We ran rMGGAC on cubic Co₂ZnSn (space group #225) (+2.4% biaxial strain in (110), no Poisson relaxation) (remark: doubtful: the run may have ended in a false, metastable or unconverged electronic or spin state) and found that its density of states within about 0.2 eV of the Fermi level is 0.557 states/eV per atom, its mean Fermi velocity is 5.466 10⁵ m/s, its spin polarisation near the Fermi level is -23.51 % and its largest spin moment on one atom is 0.908 μB. We ran HSE on rhombohedral Ba₂SiAl (space group #160) (with the lattice vectors of Ba₂GaAl) and found that its density of states within about 0.2 eV of the Fermi level is 0.655 states/eV per atom and its mean Fermi velocity is 3.728 10⁵ m/s. We ran r²SCAN on tetragonal Co₅Ni (space group #123) (with the lattice vectors of Rh₅Ni) and found that its density of states within about 0.2 eV of the Fermi level is 0.878 states/eV per atom, its spin polarisation near the Fermi level is -70.76 % and its largest spin moment on one atom is 2.074 μB. We ran GGA-PBEsol on tetragonal HfZrCO (space group #123) and found that its density of states within about 0.2 eV of the Fermi level is 0.349 states/eV per atom, its mean Fermi velocity is 7.658 10⁵ m/s, its shear modulus (Hill average) is 134.6 GPa, its Young's modulus (Hill average) is 341.1 GPa, its elastic constant C11 is 394.6 GPa and its elastic constant C12 is 232.5 GPa.